Computed values

HSE06 (partly with r2SCAN force constants) + T-matrix and Boltzmann transport predicts that Zn on Mg's site in MgO [Fm-3m] (neutral, 1e20 defects/cm³) (remark: the same calculation in r2SCAN missed its lab check) has a lattice thermal conductivity at 300 K with defect scattering from the mass difference only of 46.8 W/mK and a LTC at 300 K with the defect modelled solely by changes in interatomic force constants of 53.7 W/mK.